Q: What does PBEsol give for La2In3Ge (Pmm2) (remark: without LO-TO splitting)?
A: The top zone-centre optical mode is 203 cm^-1.